First-principles data

We ran DFT (r2SCAN) on InGa4P5 (R3m) (remark: doubtful: it includes the strain energy of another functional's geometry) and found that its formation energy is -0.5 eV/atom. We ran PW91 on Sn2ZnS2Se (P3m1) and found that its formation energy is -0.4 eV/atom. When silicon carbide (SiC) (C2/c) is calculated with RPBE, the formation energy is 0.5 eV/atom. As measured, SiC (phase not stated) has a formation enthalpy of -65.3 kJ/mol (298 K, marked uncertain). We ran vdW-DF on KLaHf2O6 (P4/mmm) (remark: doubtful: it includes the strain energy of another functional's geometry) and found that its formation energy is -3.5 eV/atom. We ran DFT (PBE) on YFe2Co (R-3m) and found that its formation energy is -0.1 eV/atom. When ZrSnS4 (P-3m1) is calculated with DFT (PBE) (remark: doubtful: it includes the strain energy of another functional's geometry), the formation energy is -0.9 eV/atom. We ran revPBE on In2GaSe3 (P-3m1) and found that its formation energy is -0.4 eV/atom. When Sc3B5N8 (P3m1) is calculated with PBE+D3(BJ), the formation energy is -0.4 eV/atom. We ran SCAN on PbSnNF (Amm2) (remark: doubtful: it includes the strain energy of another functional's geometry) and found that its formation energy is -0.5 eV/atom. When Zr3CN2 (C2/m) is calculated with LAK (remark: doubtful: it includes the strain energy of another functional's geometry), the formation energy is -1.6 eV/atom. When Eu2CdAs2 (Cmc21) is calculated with PBE+U, the formation energy is -1.0 eV/atom. We ran DFT-LDA on Mo3Mn3IrAu (Pm) and found that its formation energy is 0.0 eV/atom.